Relaxed structures from a DFT study of the ligand transfer F* + CCl4 → Cl* + CFCl3, which hands Cl to a top Si atom (originally bonded to 3 O and 1 F) on amorphous SiO2 with 4.1 F per nm²

They can include metastable forms and reference structures, such as a clean host or a free molecule. Learned potentials proposed many of the starting structures, and made any amorphous part.

A slab (CCl4F6H6O54Si29), relaxed in r2SCAN+rVV10 with the first 43 atoms held:
100
Lattice="12.0481 0 0 -0.1842 12.0409 0 0 0 27.5" pbc="T T F"
H 6.495 8.504 6
H 1.397 2.37 6.221
H 5.891 4.253 6.189
H 11.44 11.547 6.235
O 0.269 11.591 6.618
O 0.771 2.226 6.933
O 8.161 3.645 7.092
H 10.633 4.226 7.212
Si 6.606 3.958 7.436
Si 6.571 8.685 7.449
Si 0.771 0.764 7.654
O 7.192 10.182 7.743
H 2.94 4.14 7.884
Si 9.444 3.98 8.027
O 5.941 2.668 8.148
O 7.549 7.546 8.092
O 5.076 8.57 8.086
O 2.237 0.405 8.21
O 6.488 5.182 8.481
O 9.145 0.083 8.704
O 11.695 0.874 8.784
O 9.067 5.368 8.81
O 3.884 10.753 8.875
O 9.703 2.679 8.951
Si 7.654 6.183 8.968
Si 7.948 10.878 9
Si 3.326 0.06 9.347
Si 10.2 1.178 9.301
Si 2.994 4.342 9.335
Si 4.285 9.267 9.312
Si 5.335 2.545 9.649
O 8.806 9.659 9.647
O 4.435 1.199 9.654
O 2.707 5.875 9.705
O 2.968 8.441 9.835
O 4.384 3.811 9.963
O 1.833 3.47 10.075
O 6.863 11.426 10.101
O 7.36 6.45 10.524
O 5.329 9.28 10.562
Si 2.962 7.071 10.73
O 2.308 11.819 10.685
O 6.532 2.605 10.753
O 10.303 1.104 10.919
Si 9.247 9.622 11.222
O 11.59 3.338 11.392
O 4.437 6.921 11.384
Si 1.158 3.301 11.527
O 8.938 3.233 11.64
O 9.227 8.065 11.607
O 10.692 10.256 11.568
Si 7.024 11.506 11.711
O 1.737 7.1 11.786
Si 10.342 2.442 11.856
Si 7.988 7.062 11.885
Si 5.258 8.248 11.857
Si 7.549 2.475 11.971
O 7.843 0.888 12.119
O 1.649 1.897 12.145
O 8.104 10.372 12.106
Si 2.121 0.35 12.162
O 1.557 4.56 12.462
O 6.698 7.85 12.483
O 5.625 11.332 12.489
O 11.464 6.136 12.744
O 0.696 11.515 12.733
Si 1.042 6.053 12.817
O 8.703 6.001 12.877
O 4.337 8.854 13.03
Si 11.354 10.735 12.982
O 3.449 0.279 13.087
O 10.46 2.07 13.418
O 7.012 2.942 13.423
Si 10.125 6.104 13.665
Si 4.682 11.862 13.712
O 10.247 11.576 13.817
O 11.659 9.413 13.867
O 1.556 6.427 14.295
Si 9.96 0.937 14.457
O 5.685 0.967 14.493
F 10.192 4.8 14.549
O 10.128 7.393 14.636
Si 4.183 9.121 14.61
Si 6.988 1.898 14.678
O 8.375 1.054 14.78
O 4.397 10.702 14.804
Cl 3.509 3.566 15.005
Si 11.091 8.59 15.134
O 2.739 8.655 15.13
F 5.287 8.331 15.402
Si 1.746 7.446 15.522
F 10.71 1.136 15.819
Cl 0.714 3.581 15.776
F 6.815 2.722 15.995
O 0.31 8.032 15.961
Cl 2.269 1.163 16.055
F 10.246 9.514 16.075
C 2.318 2.939 16.165
F 2.353 6.659 16.731
Cl 2.779 3.413 17.797

A slab (CCl4F6H6O54Si29), relaxed in r2SCAN+rVV10 with the first 43 atoms held:
100
Lattice="12.0481 0 0 -0.1842 12.0409 0 0 0 27.5" pbc="T T F"
H 6.495 8.504 6
H 1.397 2.37 6.221
H 5.891 4.253 6.189
H 11.44 11.547 6.235
O 0.269 11.591 6.618
O 0.771 2.226 6.933
O 8.161 3.645 7.092
H 10.633 4.226 7.212
Si 6.606 3.958 7.436
Si 6.571 8.685 7.449
Si 0.771 0.764 7.654
O 7.192 10.182 7.743
H 2.94 4.14 7.884
Si 9.444 3.98 8.027
O 5.941 2.668 8.148
O 7.549 7.546 8.092
O 5.076 8.57 8.086
O 2.237 0.405 8.21
O 6.488 5.182 8.481
O 9.145 0.083 8.704
O 11.695 0.874 8.784
O 9.067 5.368 8.81
O 3.884 10.753 8.875
O 9.703 2.679 8.951
Si 7.654 6.183 8.968
Si 7.948 10.878 9
Si 3.326 0.06 9.347
Si 10.2 1.178 9.301
Si 2.994 4.342 9.335
Si 4.285 9.267 9.312
Si 5.335 2.545 9.649
O 8.806 9.659 9.647
O 4.435 1.199 9.654
O 2.707 5.875 9.705
O 2.968 8.441 9.835
O 4.384 3.811 9.963
O 1.833 3.47 10.075
O 6.863 11.426 10.101
O 7.36 6.45 10.524
O 5.329 9.28 10.562
Si 2.962 7.071 10.73
O 2.308 11.819 10.685
O 6.532 2.605 10.753
O 10.303 1.107 10.918
Si 9.237 9.625 11.226
O 11.587 3.346 11.378
O 4.442 6.919 11.375
Si 1.153 3.299 11.524
O 8.934 3.238 11.627
O 9.225 8.068 11.61
O 10.674 10.271 11.58
Si 7.019 11.512 11.71
Si 10.339 2.451 11.845
O 1.752 7.086 11.805
Si 7.99 7.058 11.885
Si 5.263 8.242 11.852
Si 7.55 2.478 11.969
O 7.845 0.89 12.12
O 1.634 1.89 12.137
O 8.088 10.369 12.109
Si 2.111 0.345 12.162
O 1.556 4.541 12.482
O 6.699 7.844 12.484
O 5.61 11.354 12.474
O 11.469 6.133 12.732
O 0.687 11.51 12.732
Si 1.045 6.039 12.83
O 8.709 5.992 12.866
O 4.342 8.856 13.02
Si 11.339 10.745 12.996
O 3.427 0.284 13.111
O 10.454 2.085 13.405
O 7.015 2.946 13.42
Si 10.131 6.088 13.656
Si 4.675 11.87 13.707
O 10.249 11.596 13.841
O 11.633 9.419 13.876
O 1.535 6.394 14.323
O 5.671 0.98 14.489
Si 9.957 0.967 14.46
F 10.202 4.78 14.529
O 10.13 7.374 14.63
Si 4.178 9.115 14.599
Si 6.981 1.907 14.677
O 8.371 1.067 14.785
O 4.409 10.697 14.792
O 2.725 8.648 15.092
Si 11.075 8.58 15.136
F 5.27 8.324 15.403
Si 1.736 7.45 15.523
F 10.716 1.215 15.809
F 6.799 2.733 15.991
O 0.3 8.038 15.96
F 10.198 9.477 16.078
F 2.353 6.689 16.744
Cl 2.56 11.754 16.871
Cl -0.068 11.179 17.914
Cl 1.159 1.838 18.035
C 1.569 0.123 18.142
Cl 2.096 11.816 19.725

A slab (CCl4F6H6O54Si29), relaxed in r2SCAN+rVV10 with the first 43 atoms held:
100
Lattice="12.0481 0 0 -0.1842 12.0409 0 0 0 27.5" pbc="T T F"
H 6.495 8.504 6
H 1.397 2.37 6.221
H 5.891 4.253 6.189
H 11.44 11.547 6.235
O 0.269 11.591 6.618
O 0.771 2.226 6.933
O 8.161 3.645 7.092
H 10.633 4.226 7.212
Si 6.606 3.958 7.436
Si 6.571 8.685 7.449
Si 0.771 0.764 7.654
O 7.192 10.182 7.743
H 2.94 4.14 7.884
Si 9.444 3.98 8.027
O 5.941 2.668 8.148
O 7.549 7.546 8.092
O 5.076 8.57 8.086
O 2.237 0.405 8.21
O 6.488 5.182 8.481
O 9.145 0.083 8.704
O 11.695 0.874 8.784
O 9.067 5.368 8.81
O 3.884 10.753 8.875
O 9.703 2.679 8.951
Si 7.654 6.183 8.968
Si 7.948 10.878 9
Si 3.326 0.06 9.347
Si 10.2 1.178 9.301
Si 2.994 4.342 9.335
Si 4.285 9.267 9.312
Si 5.335 2.545 9.649
O 8.806 9.659 9.647
O 4.435 1.199 9.654
O 2.707 5.875 9.705
O 2.968 8.441 9.835
O 4.384 3.811 9.963
O 1.833 3.47 10.075
O 6.863 11.426 10.101
O 7.36 6.45 10.524
O 5.329 9.28 10.562
Si 2.962 7.071 10.73
O 2.308 11.819 10.685
O 6.532 2.605 10.753
O 10.304 1.107 10.918
Si 9.236 9.626 11.224
O 11.589 3.341 11.385
O 4.442 6.92 11.376
Si 1.156 3.298 11.526
O 8.936 3.238 11.631
O 9.228 8.069 11.608
O 10.672 10.28 11.568
Si 7.018 11.511 11.711
Si 10.339 2.448 11.85
O 1.755 7.085 11.809
Si 7.993 7.059 11.884
Si 5.266 8.243 11.852
Si 7.551 2.477 11.968
O 7.849 0.889 12.115
O 1.641 1.89 12.139
O 8.088 10.368 12.109
Si 2.114 0.344 12.161
O 1.558 4.541 12.482
O 6.703 7.844 12.483
O 5.613 11.358 12.481
O 11.469 6.134 12.732
O 0.688 11.511 12.733
Si 1.044 6.039 12.832
O 8.711 5.998 12.872
O 4.354 8.861 13.022
Si 11.337 10.741 12.986
O 3.427 0.274 13.111
O 10.451 2.077 13.41
O 7.015 2.943 13.419
Si 10.134 6.093 13.662
Si 4.674 11.865 13.716
O 11.631 9.402 13.846
O 10.252 11.589 13.842
O 1.527 6.385 14.329
O 5.661 0.986 14.493
Si 9.951 0.956 14.462
F 10.203 4.782 14.53
O 10.141 7.374 14.643
Si 4.193 9.114 14.602
Si 6.978 1.902 14.675
O 8.361 1.052 14.777
O 4.419 10.693 14.802
O 2.745 8.623 15.081
Si 11.087 8.589 15.13
F 5.288 8.324 15.405
Si 1.742 7.445 15.523
F 10.689 1.207 15.822
Cl 1.3 11.613 15.823
F 6.807 2.729 15.991
O 0.315 8.055 15.957
F 10.229 9.508 16.065
F 2.351 6.684 16.749
C 1.555 11.675 17.586
Cl 2.54 1.156 17.995
Cl 2.586 10.312 18.07
Cl 0.001 11.562 18.407

A slab (CCl4F6H6O54Si29), relaxed in r2SCAN+rVV10 with the first 43 atoms held:
100
Lattice="12.0481 0 0 -0.1842 12.0409 0 0 0 27.5" pbc="T T F"
H 6.495 8.504 6
H 1.397 2.37 6.221
H 5.891 4.253 6.189
H 11.44 11.547 6.235
O 0.269 11.591 6.618
O 0.771 2.226 6.933
O 8.161 3.645 7.092
H 10.633 4.226 7.212
Si 6.606 3.958 7.436
Si 6.571 8.685 7.449
Si 0.771 0.764 7.654
O 7.192 10.182 7.743
H 2.94 4.14 7.884
Si 9.444 3.98 8.027
O 5.941 2.668 8.148
O 7.549 7.546 8.092
O 5.076 8.57 8.086
O 2.237 0.405 8.21
O 6.488 5.182 8.481
O 9.145 0.083 8.704
O 11.695 0.874 8.784
O 9.067 5.368 8.81
O 3.884 10.753 8.875
O 9.703 2.679 8.951
Si 7.654 6.183 8.968
Si 7.948 10.878 9
Si 3.326 0.06 9.347
Si 10.2 1.178 9.301
Si 2.994 4.342 9.335
Si 4.285 9.267 9.312
Si 5.335 2.545 9.649
O 8.806 9.659 9.647
O 4.435 1.199 9.654
O 2.707 5.875 9.705
O 2.968 8.441 9.835
O 4.384 3.811 9.963
O 1.833 3.47 10.075
O 6.863 11.426 10.101
O 7.36 6.45 10.524
O 5.329 9.28 10.562
Si 2.962 7.071 10.73
O 2.308 11.819 10.685
O 6.532 2.605 10.753
O 10.303 1.104 10.919
Si 9.247 9.622 11.222
O 11.591 3.337 11.393
O 4.437 6.921 11.385
Si 1.159 3.301 11.527
O 8.938 3.233 11.64
O 9.227 8.065 11.607
O 10.692 10.256 11.568
Si 7.024 11.506 11.711
O 1.736 7.1 11.785
Si 10.342 2.441 11.856
Si 7.988 7.062 11.885
Si 5.258 8.248 11.857
Si 7.549 2.475 11.971
O 7.843 0.888 12.119
O 1.65 1.898 12.146
O 8.104 10.372 12.106
Si 2.121 0.35 12.162
O 1.558 4.56 12.462
O 6.698 7.85 12.483
O 5.626 11.332 12.489
O 11.465 6.136 12.745
O 0.695 11.516 12.733
Si 1.043 6.053 12.818
O 8.704 6.001 12.877
O 4.337 8.854 13.03
Si 11.354 10.735 12.982
O 3.448 0.277 13.088
O 10.459 2.069 13.418
O 7.012 2.942 13.423
Si 10.125 6.104 13.666
Si 4.682 11.862 13.712
O 10.247 11.575 13.817
O 11.659 9.413 13.867
O 1.558 6.427 14.294
Si 9.958 0.936 14.457
O 5.684 0.967 14.492
F 10.19 4.801 14.55
O 10.128 7.393 14.636
Si 4.184 9.12 14.61
Si 6.987 1.898 14.677
O 8.374 1.052 14.78
O 4.398 10.701 14.805
Cl 3.505 3.566 15.018
Si 11.092 8.59 15.134
O 2.739 8.656 15.131
F 5.287 8.33 15.402
Si 1.747 7.447 15.522
F 10.708 1.134 15.819
Cl 0.704 3.583 15.766
Cl 2.254 1.161 16.05
F 6.815 2.722 15.995
O 0.31 8.031 15.961
F 10.247 9.514 16.075
C 2.304 2.936 16.166
F 2.353 6.659 16.731
Cl 2.752 3.404 17.804

A slab (CCl4F6H6O54Si29), relaxed in r2SCAN+rVV10 with the first 43 atoms held:
100
Lattice="12.0481 0 0 -0.1842 12.0409 0 0 0 27.5" pbc="T T F"
H 6.495 8.504 6
H 1.397 2.37 6.221
H 5.891 4.253 6.189
H 11.44 11.547 6.235
O 0.269 11.591 6.618
O 0.771 2.226 6.933
O 8.161 3.645 7.092
H 10.633 4.226 7.212
Si 6.606 3.958 7.436
Si 6.571 8.685 7.449
Si 0.771 0.764 7.654
O 7.192 10.182 7.743
H 2.94 4.14 7.884
Si 9.444 3.98 8.027
O 5.941 2.668 8.148
O 7.549 7.546 8.092
O 5.076 8.57 8.086
O 2.237 0.405 8.21
O 6.488 5.182 8.481
O 9.145 0.083 8.704
O 11.695 0.874 8.784
O 9.067 5.368 8.81
O 3.884 10.753 8.875
O 9.703 2.679 8.951
Si 7.654 6.183 8.968
Si 7.948 10.878 9
Si 3.326 0.06 9.347
Si 10.2 1.178 9.301
Si 2.994 4.342 9.335
Si 4.285 9.267 9.312
Si 5.335 2.545 9.649
O 8.806 9.659 9.647
O 4.435 1.199 9.654
O 2.707 5.875 9.705
O 2.968 8.441 9.835
O 4.384 3.811 9.963
O 1.833 3.47 10.075
O 6.863 11.426 10.101
O 7.36 6.45 10.524
O 5.329 9.28 10.562
Si 2.962 7.071 10.73
O 2.308 11.819 10.685
O 6.532 2.605 10.753
O 10.303 1.105 10.919
Si 9.236 9.624 11.226
O 11.588 3.341 11.384
O 4.441 6.92 11.376
Si 1.154 3.296 11.523
O 8.936 3.236 11.632
O 9.223 8.066 11.609
O 10.673 10.267 11.58
Si 7.016 11.51 11.711
O 1.752 7.08 11.805
Si 10.339 2.445 11.851
Si 7.989 7.058 11.886
Si 5.261 8.244 11.854
Si 7.55 2.478 11.97
O 7.842 0.889 12.12
O 1.644 1.889 12.127
O 8.087 10.368 12.109
Si 2.112 0.342 12.162
O 1.552 4.534 12.492
O 6.698 7.845 12.485
O 5.608 11.347 12.475
O 11.47 6.134 12.738
O 0.679 11.516 12.72
Si 1.045 6.037 12.832
O 8.709 5.997 12.873
O 4.339 8.854 13.023
Si 11.339 10.745 12.992
O 3.425 0.269 13.111
O 10.453 2.078 13.413
O 7.018 2.951 13.42
Si 10.131 6.096 13.663
Si 4.673 11.861 13.711
O 10.244 11.589 13.839
O 11.647 9.421 13.873
O 1.54 6.391 14.324
O 5.669 0.983 14.474
Si 9.949 0.956 14.461
F 10.202 4.79 14.539
O 10.135 7.384 14.635
Si 4.185 9.116 14.604
Si 6.976 1.906 14.67
O 8.362 1.061 14.779
O 4.422 10.693 14.802
O 2.732 8.648 15.102
Si 11.085 8.589 15.137
Cl 1.659 2.386 15.365
F 5.275 8.314 15.4
Si 1.744 7.445 15.525
F 10.685 1.189 15.826
F 6.789 2.721 15.993
O 0.312 8.044 15.96
F 10.231 9.502 16.08
Cl 1.348 11.653 16.211
C 1.921 1.275 16.727
F 2.357 6.682 16.745
Cl 3.623 1.345 17.207
Cl 0.897 1.734 18.083

A slab (CCl4F6H6O54Si29), relaxed in r2SCAN+rVV10 with the first 43 atoms held:
100
Lattice="12.0481 0 0 -0.1842 12.0409 0 0 0 27.5" pbc="T T F"
H 6.495 8.504 6
H 1.397 2.37 6.221
H 5.891 4.253 6.189
H 11.44 11.547 6.235
O 0.269 11.591 6.618
O 0.771 2.226 6.933
O 8.161 3.645 7.092
H 10.633 4.226 7.212
Si 6.606 3.958 7.436
Si 6.571 8.685 7.449
Si 0.771 0.764 7.654
O 7.192 10.182 7.743
H 2.94 4.14 7.884
Si 9.444 3.98 8.027
O 5.941 2.668 8.148
O 7.549 7.546 8.092
O 5.076 8.57 8.086
O 2.237 0.405 8.21
O 6.488 5.182 8.481
O 9.145 0.083 8.704
O 11.695 0.874 8.784
O 9.067 5.368 8.81
O 3.884 10.753 8.875
O 9.703 2.679 8.951
Si 7.654 6.183 8.968
Si 7.948 10.878 9
Si 3.326 0.06 9.347
Si 10.2 1.178 9.301
Si 2.994 4.342 9.335
Si 4.285 9.267 9.312
Si 5.335 2.545 9.649
O 8.806 9.659 9.647
O 4.435 1.199 9.654
O 2.707 5.875 9.705
O 2.968 8.441 9.835
O 4.384 3.811 9.963
O 1.833 3.47 10.075
O 6.863 11.426 10.101
O 7.36 6.45 10.524
O 5.329 9.28 10.562
Si 2.962 7.071 10.73
O 2.308 11.819 10.685
O 6.532 2.605 10.753
O 10.301 1.107 10.918
Si 9.239 9.627 11.225
O 11.579 3.352 11.374
O 4.442 6.92 11.376
Si 1.145 3.302 11.52
O 8.93 3.235 11.634
O 9.228 8.071 11.609
O 10.68 10.27 11.571
Si 7.014 11.507 11.711
Si 10.337 2.451 11.846
O 1.755 7.087 11.807
Si 7.995 7.06 11.881
Si 5.264 8.243 11.855
Si 7.545 2.476 11.975
O 7.834 0.887 12.126
O 1.615 1.889 12.132
O 8.091 10.371 12.109
Si 2.109 0.35 12.157
O 1.552 4.541 12.479
O 6.703 7.842 12.484
O 5.604 11.341 12.474
O 11.474 6.145 12.739
O 0.697 11.504 12.734
Si 1.048 6.04 12.831
O 8.722 5.985 12.847
O 4.346 8.85 13.029
Si 11.347 10.737 12.987
O 3.43 0.312 13.097
O 10.461 2.08 13.406
O 7.022 2.945 13.433
Si 10.132 6.094 13.66
Si 4.667 11.872 13.7
O 10.256 11.588 13.831
O 11.644 9.409 13.863
O 1.549 6.383 14.324
O 5.68 0.971 14.478
Si 9.968 0.956 14.456
F 10.215 4.784 14.527
O 10.122 7.384 14.628
Si 4.168 9.129 14.604
Si 6.989 1.891 14.681
O 8.383 1.057 14.784
O 4.365 10.713 14.787
O 2.723 8.642 15.102
Si 11.079 8.582 15.13
F 5.271 8.373 15.424
Cl 7.132 5.788 15.493
Si 1.737 7.439 15.524
F 10.734 1.186 15.805
F 6.796 2.676 16.018
O 0.3 8.027 15.954
F 10.238 9.512 16.069
F 2.347 6.682 16.752
C 7.146 6.167 17.23
Cl 7.816 7.79 17.465
Cl 5.495 6.096 17.856
Cl 8.162 4.987 18.072
